Simulation summary

Compound  Space group  Functional  Remark  Result
RbNi2S3  R-3m  r²SCAN shifted to the HSE06 gap  -  static index of refraction (electronic only) 2.97; ε∞ 8.80; n at 589 nm 3.04; long-wavelength birefringence 0.898; birefringence at a wavelength of 589 nm 0.798; direct optical absorption onset E_onset at 1 μm⁻¹ 1.50 eV
Zr2V3Ge4  Pnma  DFT-r2SCAN  -  C11 271 GPa; C12 74.5 GPa; C13 61.0 GPa; C22 259 GPa; C23 85.0 GPa; C33 254 GPa
La5Ga2  Ibam  DFT-r2SCAN  -  intraband plasma frequency 2.46 eV; √⟨v_F²⟩ 2.65 ×10⁵ m/s; ρλ 23.1 ×10⁻¹⁶ Ω m²; lowest Drude plasma frequency 2.01 eV; ωp,max 3.17 eV; ρλ product along the best axis 15.0 ×10⁻¹⁶ Ω m²
gamma-copper molybdate  -  DFT-r2SCAN  -  average volume of copper atoms by Bader partitioning 9.3 Å³; average volume of molybdenum atoms by Bader partitioning 9.5 Å³; average volume of oxygen atoms by Bader partitioning 14.2 Å³
NaAgMnTe3  P2_1/m  r²SCAN+rVV10  -  intraband plasma frequency 2.29 eV; √⟨v_F²⟩ 4.00 ×10⁵ m/s; ρλ 40.0 ×10⁻¹⁶ Ω m²; lowest Drude plasma frequency 1.34 eV; ωp,max 3.16 eV; ρλ product along the best axis 22.4 ×10⁻¹⁶ Ω m²
MnPd6As  P4/mmm  DFT-r2SCAN  metallic, and in good metals electrons carry most of the heat  B/G ratio 3.80; speed of longitudinal sound waves 4.60 km s⁻¹; shear-wave speed cs 2.03 km s⁻¹; average sound velocity 2.29 km s⁻¹; θD 277 K; minimum phonon thermal conductivity 0.79 W/m·K
Ca3Pd4Sn4  I-43m  DFT-r2SCAN  -  reflectivity at 450 nm 49 %; reflectivity at 550 nm 47 %; reflectivity at 633 nm 56 %; reflectivity at 650 nm 56 %
La2Fe2Al  Cmmm  DFT-r2SCAN  -  computed Eg 0.00 eV
Ba2BiZnS5  Cmc2_1  r²SCAN+rVV10  -  electric field gradient (EFG) Vzz at bismuth nuclei -19.8 ×10²¹ V/m²; Bi-site field-gradient asymmetry parameter 0.11; absolute value of eQV_zz/h at the bismuth nucleus 203 MHz; highest-frequency Bi NQR line 33.7 MHz; electric field gradient (EFG) Vzz at zinc nuclei 4.26 ×10²¹ V/m²; Zn-site field-gradient asymmetry parameter 0.28
La2Pd4Al3Ge  P-4m2  DFT-r2SCAN  -  occupation n_5d per La atom 2.1; occupied La 5d band center relative to the Fermi level -2.41 eV; occupation n_4f per La atom 0.2; occupied La 4f band center relative to the Fermi level -1.91 eV; occupation n_4d per Pd atom 9.3; occupied Pd 4d band center relative to the Fermi level -3.66 eV
LiTaTeO6  R3  DFT-r2SCAN  -  absolute value of eQV_zz/h at the tantalum nucleus 7.71 MHz; highest-frequency Ta NQR line 1.65 MHz; electric field gradient (EFG) Vzz at tellurium nuclei -1.56 ×10²¹ V/m²; Te-site field-gradient asymmetry parameter 0.00
Ca2Au3Sn2  R-3m  DFT-r2SCAN  -  average Bader charge of Ca 1.42 e; average Bader charge of Au -1.03 e; average Bader charge of Sn 0.12 e